crystal	case	theory	remark	max. stable charge state q [e]	minimum stable charge state [e]
tetragonal GeO2	In-on-Ge substitution	DD-RSH-CAM	a further charge may be stable; this method missed its lab check	0.00	-1